r2SCAN predicts that intermetallic Ta₄Nb₃Cr (P4/mmm) has a ρλ product along the least favorable axis of 16.3 ×10⁻¹⁶ Ω m².
r2SCAN+rVV10 gives intermetallic Sr₂Pd₃Bi₃ (Immm) a ρλ product along the least favorable axis of 40.6 ×10⁻¹⁶ Ω m².
r2SCAN gives Ti6MoZn5 (Cmmm) a ρλ product along the least favorable axis of 29.6 ×10⁻¹⁶ Ω m².
r2SCAN gives palladium telluride (Pd₈Te) (I4/mmm) a ρλ product along the least favorable axis of 10.9 ×10⁻¹⁶ Ω m².
r2SCAN gives copper gallium germanide (Cu₁₂GaGe₃) (P4/mmm) a ρλ product along the least favorable axis of 11.3 ×10⁻¹⁶ Ω m².
r2SCAN gives intermetallic Mg₅Ag₆Sn (Cmmm) a ρλ product along the least favorable axis of 18.5 ×10⁻¹⁶ Ω m².
r2SCAN predicts that intermetallic YZn₅ (P6/mmm) has a ρλ product along the least favorable axis of 14.5 ×10⁻¹⁶ Ω m².
r2SCAN predicts that intermetallic Ba₇Al₁₃ (P3̄m1) has a ρλ product along the least favorable axis of 86.6 ×10⁻¹⁶ Ω m².